Simulation summary

Ir3Cd7 (space group Im-3m) | OFR2 | average DOS within approximately ±0.4 eV of the Fermi level 0.493 states/eV per atom
sodium aluminum hydride (Na₂AlH₅) (space group #123), biaxially strained by +2.4% in the (110) plane | DFT (LDA) | me* 0.42 m_e
Ta-Mo-Co-Pt compound TaMoCo₅Pt (space group #5) | PET-OMat-S (machine-learned potential) | formation energy from the elements -0.22 eV atom⁻¹
Ga₂SSe₂ (space group #164), in the unit cell of Sb₂SSe₂ | DFT (LDA) | average DOS within approximately ±0.2 eV of the Fermi level 0.390 states/eV per atom
SrGe₂P₂ (space group #166), +0.75% uniaxial strain parallel to [0001] | r²SCAN+rVV10 | V/N 21.9 Å3/atom
Pd-Co-Pt-Ni compound Pd₃CoPtNi₅ (space group #6), in the unit cell of Fe₃CoPtNi₅ | DFT (PBEsol) | avg. NN distance rNN 2.435 angstrom | mean Pd-site bond distance (CN = 12) 2.528 angstrom
ordered Sc₀.₈Ga₀.₂N (space group #119) | HSE12 | computed Eg (direct) 3.838 eV
Ga₂Te₂S₃ (space group #12) | PBEsol+D3 (remark: doubtful: it relaxed to a cell whose proportions differ from the given one's by over 8%) | hole effective mass mh* harmonically averaged over directions 0.187 m_e
magnesium cadmium zinc selenide (MgCdZnSe₃) (space group #186) | hybrid DFT (HSE06) | theoretical density 4.651 g/cc | avg. NN distance rNN 2.537 angstrom | length of lattice vector a 4.191 angstrom | c lattice constant 20.61 angstrom | mean Se-site bond distance (CN = 4) 2.571 angstrom
copper molybdenum iodide (Cu₂MoI₆) (space group #148) | DFT (LDA) | average DOS within approximately ±0.2 eV of the Fermi level 0.536 states/eV per atom | spin polarisation in the vicinity of the Fermi level 93.48 % | maximum atom-resolved spin moment 1.751 μ_B
molybdenum boride (Mo₃B₄) (space group #71) | r²SCAN-L (remark: doubtful: it includes the strain energy of another functional's geometry) | formation energy from the elements -0.38 eV atom⁻¹
ordered Sn₀.₇₅Ge₀.₂₅O₂ (space group #47), biaxially strained by +1% in the (010) plane | DFT (PBEsol) | V/N 11.7 Å3/atom
ordered ZnS₀.₅Te₀.₅ (space group #122) | DFT (PBEsol) | length of lattice vector a 5.715 angstrom | c lattice constant 11.37 angstrom | theoretical density 5.193 g/cc | avg. NN distance rNN 2.411 angstrom
alpha-N (space group Pa-3) | r²SCAN+D3(BJ) (remark: doubtful: two programs disagree under rev-vdW-DF2) | V/N 19.7 Å3/atom
Ag-Cu-Co-Sn compound Ag₂Cu₃CoSn₂ (space group #6) | PET-OMat-S (machine-learned potential) (remark: without LO-TO splitting) | maximum zone-center phonon frequency (no LO-TO splitting) 200 cm⁻¹
barium copper phosphide (Ba₂CuP₂) (space group #36) | optPBE-vdW | average DOS within approximately ±0.2 eV of the Fermi level 0.621 states/eV per atom